DFT results

crystal	symmetry	system	functional	remark	result
Al3Ir	P63/mmc	Al on Ir's site paired with one Ir vacancy	DFT-r2SCAN	this method missed its lab check on diffusion in compounds; its lowest form is Al vacancy plus 2 × Al on Ir's site; a lower path may exist; may depend on the cell's size; may not be converged with the cell's size; the crystal distorts easily, so it may depend on the cell	migration barrier (in the basal plane) 4.11 eV; migration barrier counted from the lowest metastable state on its path (in the basal plane) 3.29 eV; saddle-point energy relative to the unreconstructed defect (in the basal plane) 3.68 eV; migration barrier (along c) 4.11 eV; migration barrier counted from the lowest metastable state on its path (along c) 3.29 eV; saddle-point energy relative to the unreconstructed defect (along c) 3.68 eV
Mo2C	Pbcn	Zr migration by the vacancy mechanism, on Mo's site, paired with a vacancy of Mo, axes a < c < b	optB86b-vdW on r²SCAN geometries	not checked against measurements; activation energies built on it missed their lab check	migration barrier (within the (010) plane) 2.59 eV; upper bound on the migration barrier (in all three dimensions) 2.68 eV; top of the highest hop in which the guest moves (above the lowest guest-vacancy pair) 1.67 eV
migration of the complex of substitutional Mo and a vacancy on Ni sites along the Σ3 (111) symmetric tilt grain boundary about [1-10] in CsCl-structured NiAl	-	-	RPBE	not checked against measurements; a lower path may exist	migration barrier (along [1-10]) 2.67 eV; migration barrier (along [11-2]) 2.67 eV; migration barrier in the easiest direction minus the bulk's 0.32 eV; migration barrier in the easiest direction minus the bulk's, plus the segregation energy -0.18 eV
HfB2	P6/mmm	W migration by the interstitial mechanism	RPBE on r²SCAN geometries	not checked against measurements; a lower path may be missing	migration barrier (within the (001) plane) 2.36 eV; upper bound on the migration barrier (in all three dimensions) 2.86 eV; migration barrier as a true interstitial, never resting on a host atom's site 2.09 eV
Ru2Al3	I4/mmm	Cr migration by the vacancy mechanism, on Ru's site, paired with a vacancy of Ru	RPBE on r²SCAN geometries	not checked against measurements; an upper bound; activation energies built on it missed their lab check	migration barrier (within the (001) plane) 2.86 eV; upper bound on the migration barrier (in all three dimensions) 6.14 eV; top of the highest hop in which the guest moves (above the lowest guest-vacancy pair) 2.59 eV
diffusion of the pair of substitutional Ti and a vacancy on Al sites along the coincidence interface of Al3Sc(111) with Ti-terminated TiN(111)	-	matched at 1:4 surface cells, rotated by 0°, TiN strained by -3.4% and -3.4%	DFT-r2SCAN	this method missed its lab check; an idealized interface; not relaxed in its magnetic state	migration barrier (along [10-1]) 1.28 eV; migration barrier (along [-12-1]) 1.28 eV; migration barrier in the easiest direction minus the bulk's 0.12 eV; migration barrier in the easiest direction minus the bulk's, plus the segregation energy 0.24 eV
diffusion of the interstitial B along the Σ11 (113)[1-10] symmetric tilt grain boundary in fluorite NiSi2	-	-	RPBE	not checked against measurements; some host atoms leave their sites in the lowest form	migration barrier (along [33-2]) 1.91 eV
IrAl intermetallic	#221	vacancy-mediated Sn diffusion, starting from Sn on Ir's site and a vacancy of Ir, whose lowest pair has Sn moved to Al's site	optB86b-vdW on r²SCAN geometries	not checked against measurements; a lower resting form in this method isn't counted; activation energies built on it missed their lab check	migration barrier (in all three dimensions) 3.73 eV; top of the highest hop in which the guest moves (above the lowest guest-vacancy pair) 3.73 eV
RuSi (ruthenium silicide)	#221	vacancy-mediated Al diffusion, on Si's site, paired with a vacancy of Si	RPBE on r²SCAN geometries	not checked against measurements; activation energies built on it missed their lab check	migration barrier (in all three dimensions) 2.36 eV; top of the highest hop in which the guest moves (above the lowest guest-vacancy pair) 2.36 eV
rutile GeO2	-	Ge-vacancy-assisted migration of Ge-site Sn, path: the lowest for long-range travel along one line, charge -4	DFT-PBEsol	not checked against measurements	migration barrier 2.64 eV
diffusion of the interstitial Cu along the Σ7 (321)[-111] symmetric tilt grain boundary in rock-salt TiN	-	-	DFT-r2SCAN	not checked against measurements	migration barrier (along [-111]) 2.41 eV
TiSi2 (titanium silicide)	#63	vacancy-mediated Mo diffusion, on Ti's site, paired with a vacancy of Ti, axes a < c < b	PBEsol on r²SCAN geometries	not checked against measurements; activation energies built on it missed their lab check	migration barrier (along [001]) 5.29 eV; upper bound on the migration barrier (within the (010) plane) 5.66 eV; upper bound on the migration barrier (in all three dimensions) 7.12 eV; top of the highest hop in which the guest moves (above the lowest guest-vacancy pair) 5.29 eV